DFT results

[hybrid DFT (HSE06)] Sc2ZnAl3 (R-3m), (0001) in-plane biaxial strain of +1.5%: V/N = 18.2 Å³/atom